{"formula": "orthorhombic Nb₂ZrN₄", "sg": "Cmcm, no. 63", "xc": "r²SCAN", "formation enthalpy [eV/atom]": -1.38}
{"formula": "La5Mo2O12", "sg": "C2/m", "xc": "r²SCAN", "formation enthalpy [eV/atom]": -3.26}
{"formula": "Mg3InV16O36", "sg": "P1", "xc": "HSE06", "formation enthalpy [eV/atom]": -2.56}
{"formula": "HfV2O7", "sg": "Pa-3", "xc": "r²SCAN+U", "formation enthalpy [eV/atom]": -2.82}
{"formula": "ScSbSe3", "sg": "R3m", "xc": "rev-vdW-DF2", "formation enthalpy [eV/atom]": -0.98}
{"formula": "BaMgO2", "sg": "Cmcm", "xc": "r²SCAN", "formation enthalpy [eV/atom]": -2.81}
{"formula": "Sc2GaP", "sg": "Cmcm", "xc": "r²SCAN", "formation enthalpy [eV/atom]": -1.18}
{"formula": "rhombohedral GaPt₃Na₂", "sg": "R3̄m, no. 166", "xc": "r²SCAN", "formation enthalpy [eV/atom]": -0.57}